NaBiS2 (space group R-3m), (11-20) surface, 16.3 Å film by PBE+D3(BJ) -> ionization energy 4.6 eV